{"formula": "Ti2VSe4", "sg": "C2/m", "xc": "r2SCAN meta-GGA", "calculated minimum direct energy gap [eV]": 0.19}